Calculated properties

- fluorinated monoclinic HfO2(-111) surface (18.3 F/nm²), surface Hf atom (bonded to 3 O and 4 F, and to S of the adsorbate; 2.1 Å below the adsorbate-free surface's top heavy atom) beside intact adsorbed MeSH, areal coverage of 0.76 per square nanometer: PBEsol ΔSCF on r2SCAN+rVV10 geometries (remark: its lab check passed, but had no case like this; the surface is metastable, as it has a lower form; its calibration, in a metal, may not carry over; a bond of the surface opens; less sure for a transition metal in a compound) Hf 4f7/2 core ionization energy (relative to the vacuum level of the surface with no adsorbate, calibrated using one experimental peak) 24.14 eV